First-principles data

silver diphosphide (AgP<sub>2</sub>) [P2<sub>1</sub>/c] | DFT (r2SCAN) | heavier-carrier mean m*: 0.52 m_e
CdSiSe<sub>2</sub>S [C222<sub>1</sub>] | DFT (r2SCAN) | V/N: 27 A^3/atom